* Cr2NRh in R3m, No. 160, (11-20) slab, 8.0 Å thick film: GGA-PBEsol surface energy 2.89 J/m2
* AuCu3-type Ir3U, (111) slab, 4.6 Å thick film: HSEsol (remark: doubtful: it includes the strain energy of another functional's geometry) surface energy 2.61 J/m2
* CaGa2GePd in I4mm, No. 107, (100) slab, 6.2 Å thick film: DFT-LDA (remark: doubtful: it includes the strain energy of another functional's geometry) surface energy 1.18 J/m2
* CaP3 in C2/m, No. 12, (100) slab, 7.9 Å thick film: r²SCAN surface energy 1.06 J/m2
* CsICl6 in R-3m, (11-20) surface, 20.0 Å film: r²SCAN+SOC (remark: doubtful: it includes the strain energy of another functional's geometry) surface energy 0.03 J/m2
* rock-salt AsNp, (001) slab, 11.4 Å thick film: GGA-PBEsol surface energy 1.05 J/m2
* GaHfRu in P-62m, No. 189, (10-10) slab, 18.2 Å thick film: r²SCAN surface energy 2.50 J/m2
* HfZrCN in I-4m2, (100) surface, 6.9 Å film: r²SCAN surface energy 1.69 J/m2
* In2OTi6 in Fm-3m, No. 225, (111) slab, 4.8 Å thick film: GGA-PBEsol surface energy 2.02 J/m2
* SnTe2 in P-3m1, No. 164, (10-11) slab, 9.3 Å thick film: optB86b-vdW surface energy 0.56 J/m2
* CNbTi in R3m, No. 160, (11-20) slab, 7.7 Å thick film: optPBE-vdW (remark: doubtful: it includes the strain energy of another functional's geometry) surface energy 3.05 J/m2
* Au3Pt in P-6m2, No. 187, (11-20) slab, 5.6 Å thick film: PET-MAD-S 1.6 (machine-learned potential) surface energy 1.26 J/m2
* PdZrAs2 in P4/nmm, (100) surface, 9.7 Å film: GGA-PBEsol surface energy 1.41 J/m2
* Al2As3Ga in Cmc2_1, No. 36, (010) slab, 10.4 Å thick film: PBEsol+D3(BJ) (remark: doubtful: it includes the strain energy of another functional's geometry) surface energy 0.96 J/m2
* Au8Pt in I4/mmm, No. 139, (001) slab, 4.1 Å thick film: EAM (force field) surface energy 1.12 J/m2
* Pd5Te in C2/m, No. 12, (010) slab, 11.9 Å thick film: HSE (remark: doubtful: it includes the strain energy of another functional's geometry) surface energy 1.33 J/m2
* AsGa3NSb in Imm2, No. 44, (100) slab, 5.6 Å thick film: r²SCAN surface energy 0.57 J/m2
* Ni2PtRu in I-4m2, No. 119, (100) slab, 7.3 Å thick film: HISS (remark: doubtful: it includes the strain energy of another functional's geometry) surface energy 2.77 J/m2
* IrMgSc2 in Fm-3m, No. 225, (110) slab, 11.7 Å thick film: MACE-MPA-0 (machine-learned potential) surface energy 1.07 J/m2
* NaCl-type InSe, (001) slab, 17.4 Å thick film: HSE12s (remark: doubtful: it includes the strain energy of another functional's geometry) surface energy 0.21 J/m2
* MgNaO2Rb in C2/c, No. 15, (001) slab, 9.3 Å thick film: r²SCAN surface energy 0.81 J/m2
* AgCu5 in Amm2, No. 38, (010) slab, 6.6 Å thick film: MACE-MPA-0 (machine-learned potential) surface energy 1.21 J/m2
* Mo4Ta5V in P4/mmm, No. 123, (110) slab, 4.5 Å thick film: WC (remark: doubtful: it includes the strain energy of another functional's geometry) surface energy 3.02 J/m2
* CaGaRhY in Amm2, No. 38, (010) slab, 6.0 Å thick film: HSE12s (remark: doubtful: it includes the strain energy of another functional's geometry) surface energy 0.97 J/m2
* As2La2Pt in P6_3/mmc, No. 194, (10-10) slab, 11.3 Å thick film: HSE (remark: doubtful: it includes the strain energy of another functional's geometry) surface energy 1.35 J/m2
* PdRh2Ru in R-3m, No. 166, (11-20) slab, 8.0 Å thick film: optB86b-vdW (remark: doubtful: it includes the strain energy of another functional's geometry) surface energy 2.75 J/m2
* Ga4PtRu3 in R-3m, No. 166, (10-10) slab, 6.1 Å thick film: GGA-PBEsol surface energy 2.22 J/m2
* C4Mo2SiTi in P3m1, No. 156, (11-20) slab, 8.3 Å thick film: r²SCAN+SOC (remark: doubtful: it includes the strain energy of another functional's geometry) surface energy 1.86 J/m2
* Ag2SSnTe2 in Cmc2_1, No. 36, (100) slab, 19.9 Å thick film: PET-OMat-S (machine-learned potential) surface energy 0.08 J/m2
* Ba5Sr4Mg in P4/mmm, (101) surface, 12.9 Å film: r²SCAN surface energy 0.43 J/m2
* Cu2Pd3W in P4/mmm, No. 123, (110) slab, 3.9 Å thick film: r²SCAN surface energy 1.99 J/m2
* Sr2Rh in Fm-3m, (111) surface, 8.3 Å film: r²SCAN+D3(BJ) surface energy 0.57 J/m2